DFT results

At the LAK on r²SCAN geometries level, a Ga atom (bonded to 4 O at 1.83 to 1.92 Å) in amorphous GaZnO_x (Ga/Zn = 5/1) (melt-quench model no. 1, without defects) (remark: such values missed their lab check; a learned potential made the glass) shows a ⁷¹Ga NMR quadrupolar coupling parameter C_Q of 19.3 MHz.
At the r²SCAN+rVV10 level, the etch step (*O)HfF3 + HCl(g) → *OH + HfClF3(g) (HCl breaking the last Hf-O back bond; once the site has reacted with 2 HF; Hf in place of the reacting Si atom; the site also has a dative bond to *OH) on hydroxylated (101) face of α-cristobalite (SiO$_2$) bearing 4.9 Q³ silanols per nm² (lateral cell size: 1.63 nm²) (remark: not checked against measurements; the reference surface relaxed to a lower form) shows an initial-state adsorption energy E$_{ad}$ (negative for binding) of -0.39 eV, an energy of reaction for infinitely separated reactants and products of 1.14 eV and a reaction energy ΔE at the most favourable site found (isolated reactants to isolated products) of 1.04 eV.
According to HSE06, V_O with added F near the a-HfO$_2$/a-InGaZn$_4$O$_7$ interface (z = 1.8 Å into amorphous InGaZn$_4$O$_7$, with z = 0 at interface 1) (remark: one site in one model; a lower structure may be missing; not checked against measurements) has a binding energy of F relative to interstitial F at 6.1 Å into the amorphous InGaZn$_4$O$_7$, positive for bound, E$_F$ at the a-InGaZn$_4$O$_7$ VBM of 0.96 eV, a binding energy (positive if bound) relative to interstitial F 6.1 Å into the amorphous InGaZn$_4$O$_7$, Fermi level at mid-gap of amorphous InGaZn$_4$O$_7$ of 0.96 eV and an E$_b$ (positive if bound) vs. interstitial F 6.1 Å into amorphous InGaZn$_4$O$_7$, E$_F$ at the conduction band minimum of amorphous InGaZn$_4$O$_7$ of 0.96 eV.
At the DD-PBE0 on HSE06 geometries level, a Ti atom occupying a Hf lattice site in baddeleyite-type HfO$_2$ (charge -1, spin 1/2, about C1 symmetry, nucleus: Ti with 7 O at 2.03 to 2.32 Å, part of the defect and with the most spin) shows a N↑ − N↓ in the atom's Voronoi cell of 0.901 electrons.
At the rev-vdW-DF2//r²SCAN+rVV10 level, the reaction Mo(cht)(CO)3 → Mo(cht)(CO)2* + CO* (Mo(cht)(CO)3 = tricarbonyl(cycloheptatriene)molybdenum) at a full inhibitor layer of 3-hexyne (bound by hexyne → C6H9* + ½ H2; 3.4 per nm²) on clean (110) facet of W (1.48 nm² periodic slab model) (remark: not checked against measurements; a product has no bond to the surface, and might desorb) shows a ΔE, separated reactants → adsorbed products of 1.23 eV.
According to rev-vdW-DF2, the H-transfer step from adsorbed CH$_3$C(C)CHC(CH$_3$)CHO to the Ru(10$\bar{1}$1) surface, CH$_3$C(C)CHC(CH$_3$)CHO* → CH$_3$C(C)CC(CH$_3$)CHO* + H* (remark: not checked against measurements) has a reaction energy with each species adsorbed separately of -0.27 eV.
According to HSE06, the Li-H pair (Li$_\text{Zn}$–H$_\text{i}$) in InGaZnO$_4$ [P2/m] (Ga and Zn ordered in rows, charge +1, spin 1/2, about C1 symmetry, nucleus: O with 2 Ga at 1.91 to 2.11 Å and 2 Zn at 1.97 to 2.02 Å, 2.65 Å from the atom with the most spin) has an isotropic part of the ¹⁷O hyperfine tensor of -7.98 MHz, an anisotropic ¹⁷O hyperfine coupling constant b (A∥ = a + 2b) of -10.4 MHz, a nuclear quadrupole coupling constant of ¹⁷O of -2.34 MHz, a η of 0.69, a N↑ − N↓ in the atom's Voronoi cell of 0.056 electrons and a site-projected net spin of s character (PAW sphere) of 0.001 electrons.
According to r²SCAN+rVV10, P(OEt)3 adsorbed on bare Cu(111) (molecular adsorption, coverage 0.67 nm⁻²) (remark: this method missed its lab check) has an E$_{ads}$ (negative for stable adsorption) of -2.16 eV.
According to ωB97X-D3(BJ), the reactant complex of the gas-phase insertion MoH2Cp2 + SiF2 → MoH(SiHF2)Cp2 (2S+1 = 1) has a ΔS(298 K, 1 bar) relative to separated reactants of -153.4 J/(mol K) and a sum of Hirshfeld charges on the atoms of the first reactant of 0.29 e.
According to transition-state theory on r²SCAN+rVV10, the reaction C6H5O* + H* → phenol at a full inhibitor layer of phenol (bound by phenol + OH* → C6H5O* + H2O; 3.6 per nm²) on amorphous Al$_2$O$_3$ surface bearing 7.2 OH groups per nm² (1.11 nm² periodic slab model) (remark: this method missed its lab check on layers' densities and losses; one patch of a glass that a learned potential made; the slab has a lower form) has an Arrhenius E$_a$ of the forward reaction at 250 °C of 0.44 eV, a log₁₀(A$_f$/s⁻¹) at 250 °C of 12.5, a base-10 logarithm of the forward rate constant in s⁻¹ at 250 °C of 8.2, a log10 of the reverse rate constant in s⁻¹ at 250 °C of 11.2, an Arrhenius activation energy of the gaseous product's desorption step, 250 °C of 0.77 eV and a log10(A$_{des}$ / s⁻¹) for the gaseous product at 250 °C of 17.6.
According to ωB97M-V//r²SCAN+rVV10, the ligand transfer F* + Ga(CH3)3 → CH3* + GaF(CH3)2, which hands CH3 to a top Ga atom (originally bonded to 3 F and 2 O) on fluorinated β-Ga2O3(010), with 11.6 F per nm² (1.37 nm² cell) (remark: r2SCAN+rVV10 missed its lab check on barriers; no saddle was found; the barrier from the intact adsorbed state is unknown; the product has a lower form; the surface is metastable, as it has a lower form) has an overall activation energy with desorption included, taken as the largest climb from any state to a later one of 2.90 eV.
At the transition-state theory on r²SCAN+rVV10 level, dichlorodimethylsilane adsorbed on clean TiN(100) (A = 1.16 nm², P = 10 Pa) (remark: not checked against measurements) shows a common logarithm of the fraction of sites occupied by the intact molecule at equilibrium at 250 °C, disregarding reactions of -0.1.